GGA-PBE predicts that Al3InO6 (space group Cm) has a cell volume per atom of 10.4 Å³/atom.